interstitial N at the Σ3 (111)[1-10] symmetric tilt grain boundary in CsCl-type RuAl, one solute atom per 0.62 nm²; DFT (PBEsol) (remark: not checked against measurements); interstitial segregation energy from bulk RuAl at the lowest-energy segregation site (negative if exothermic): 0.20 eV
CHO2⁻ binding to [Cu(H2O)4]⁺ in water to give [Cu(CHO2)(H2O)2] with release of 2 H2O, ligand, in any protonation state: formate; ωB97M-V/C-PCM//B3LYP-D4 with no outer waters (remark: the same calculation in ωB97M-V/SMD missed its lab check); log10 of the complex formation constant at 25 °C: 8.1
a-SiO2 (4.1 Si-CH3/nm²), F atom (bonded to Si of the surface) of reacted BF3 (split into CH3BF2 (with CH3 from the slab, with no bond to the surface) and F (on Si)), adsorption density 0.69 nm⁻²; r²SCAN+rVV10 (remark: one small patch, and a learned potential made the glass; other products may be lower); length of the F-Si bond to the substrate: 1.59 Å; height h above the top non-H atom of the adsorbate-free slab: -0.9 Å
baddeleyite-type hafnium oxide, N at an interstitial site paired with N at an interstitial site, charge 0, C1 symmetry, local vibrational mode: the only one, mainly a stretch of N-N; HSE06 at r²SCAN's lattice (remark: its lab check passed, but had no case like this); vibrational frequency in the harmonic approximation: 2303 cm⁻¹
gas-phase dissociative electron attachment e⁻ + B(CH2SiMe3)Cl2 → BCl2⁻ + CH2SiMe3; PBE0-D3(BJ)//ωB97X-D3(BJ) (remark: not checked against measurements); minimum energy thermochemically required for the reaction at 0 K: 3.38 eV
adsorbate-free W (110) facet, O atom (bonded to 3 W of the surface) of reacted NO (split into N (on W) and O (on W)), adsorption density 0.88 nm⁻²; RPBE ΔSCF on r²SCAN+rVV10 geometries (remark: not checked against measurements; other products may be lower); ΔBE(O 1s) vs. O bonded to 2 H in gas-phase H2O, after adding the work function Φ of the adsorbate-free surface: -4.58 eV
FeAl (Pm-3m), slip by [001] on (110); r2SCAN meta-GGA; magnitude of the slip vector: 2.844 Å
gas-phase reaction Al(EtCp)Cl2 → Al(cyclo[C(CH2)CHCHCHCH])Cl2 + CH3; a collision-limit estimate on ωB97M-V//PBE0-D3(BJ) with Lindemann falloff (remark: not checked against measurements); log10 of the upper-bound first-order rate constant (s⁻¹) at 300 °C under 100 Pa of N2: -12.0